At the vdW-DF-cx level, La2NiIn4Ge2 (I4/mmm) (remark: doubtful: it includes the strain energy of another functional's geometry) shows a heat of formation of -0.46 eV/atom.
At the DFT (PBEsol) level, Cu3In2 (Cmce) shows a heat of formation of 0.03 eV/atom.
According to DFT (PBEsol), W2CoPd4Cu (P4/mmm) has a heat of formation of 0.24 eV/atom.
According to DFT-LDA, Pd7PbAs2 (I4/mmm) has a heat of formation of -0.33 eV/atom.
According to HSE06 hybrid DFT, Sr4Al5Ga (Amm2) has a heat of formation of -0.27 eV/atom.
At the MACE-MPA-0 (machine-learned potential) level, LiSc2Ni (P4/mmm) shows a heat of formation of -0.19 eV/atom.
According to r2SCAN meta-GGA, ZrTa2Ti3Ge2Si (Amm2) has a heat of formation of -0.68 eV/atom.
At the HSE06 hybrid DFT level, ordered Al4.5Ga1.5N (P-3m1) shows a heat of formation of -0.05 eV/atom.